Simulation summary

| compound | system | theory | remark | initial mean ICOHP of intact Pt–Pt backbonds, surface Pt later bonded to 1 added Cl [eV] | ⟨ICOHP⟩ of intact Pt–Pt backbonds, after modification, surface Pt with 1 added Cl [eV] |
|---|---|---|---|---|---|
| initially bare Pt(110), after adsorbing 13.8 Cl per nm² | 0.87 nm² cell | r2SCAN+rVV10 | a rebuilt layer, which a real surface needn't reach; from a provisional projection; its electronic state is in doubt; r2SCAN+rVV10's magnetism here may be an artefact | -1.16 | -1.11 |